Task: estimate the DFT-HSE06 result for W on Mg's site in MgZnO2 in Pmc21 (an ordered alloy) (remark: a further charge may be stable).
Answer: highest stable charge 4 e and lowest stable charge 0.00 e

Q: What does DFT-HSE06 give for substitutional iridium on the zinc site in cubic ordered Mg0.25Zn0.75Se in P-43m (an ordered alloy) (remark: a charge may not be stable)?
A: The highest stable charge is 2 e.

Task: estimate the DD-RSH-CAM result for P on S's site in Ge4Se3S in P-1 (an ordered alloy) (remark: this method missed its lab check).
Answer: highest stable charge 0.00 e and lowest stable charge -1 e

Q: What does r2SCAN with HSE06 band edges give for substitutional lead on the scandium site in cubic scandium sesquioxide in Ia-3 (on the 8a site with 6 O neighbours at a mean 2.12 Å) (remark: this method missed its lab check)?
A: The highest stable charge is 1 e and the lowest stable charge is -1 e.

Task: estimate the DFT-HSE06 result for substitutional vanadium on the cadmium site in cubic ordered Mg0.75Cd0.25Te in P-43m (an ordered alloy) (remark: this method missed its lab check).
Answer: highest stable charge 1 e and lowest stable charge 0.00 e

Q: What does DFT-HSE06 give for substitutional tellurium on the sulfur site in cubic ordered ZnSe0.25S0.75 in P-43m (an ordered alloy) (remark: a further charge may be stable; a charge may not be stable)?
A: The highest stable charge is 1 e and the lowest stable charge is 0.00 e.

Q: What does r2SCAN with HSE06 band edges give for substitutional palladium on the yttrium site in trigonal yttrium oxide fluoride (remark: a further charge may be stable)?
A: The highest stable charge is 1 e and the lowest stable charge is -3 e.

Task: estimate the r2SCAN+rVV10 with HSE06 band edges result for substitutional lithium on the antimony site in stibnite diantimony trisulfide in Pnma (on the 4c site with 6 S neighbours at a mean 2.84 Å) (remark: a further charge may be stable; a lower state may be missing).
Answer: highest stable charge 0.00 e and lowest stable charge -2 e